At the PET-OMAD-S+D3(BJ) (machine-learned potential) level, monoclinic Zn3Cd2S2Te3 (No. 8) shows a volume of 25.5 Å³/atom.
According to PET-OMAD-S (machine-learned potential), monoclinic Zr3PdSi3 (No. 12) (biaxial ε∥ = +3%, (001) plane) has a volume of 17.5 Å³/atom.
According to DFT-r2SCAN, In5GaAl2N2P6 (Cm) (-1% uniaxial strain along [001]) has a volume of 20.9 Å³/atom.
At the DFT-PBEsol level, orthorhombic MgZn3Se2Te2 (No. 65) shows a volume of 21.4 Å³/atom.
According to BLYP, monoclinic PtNi3Ge4 (No. 6) (+4.5% strain applied along the [010] axis) (remark: doubtful: it relaxed to a cell whose proportions differ from the given one's by over 8%) has a volume of 16.2 Å³/atom.
At the DFT-r2SCAN level, RhNi3Cu4 (I4/mmm) (at 10 GPa) shows a volume of 10.9 Å³/atom.
According to rMS-RPBEl, trigonal SrCaCu2As2 (No. 164) has a volume of 21.7 Å³/atom.
At the r2SCAN-L level, Ti3AlN (Pm-3m) shows a volume of 13.9 Å³/atom.
At the DFT-r2SCAN level, trigonal RbLiGeF6 (No. 149) shows a volume of 15.3 Å³/atom.
At the PET-OMAD-S (machine-learned potential) level, Hf3Zr2RuN6 (P3m1) shows a volume of 11.4 Å³/atom.
According to DFT-r2SCAN, Si5S6 (C2/m) (+1.6% uniaxial strain along [100]) has a volume of 18.5 Å³/atom.
At the DFT-r2SCAN level, tetragonal ZrRh6Al (No. 123) shows a volume of 14.5 Å³/atom.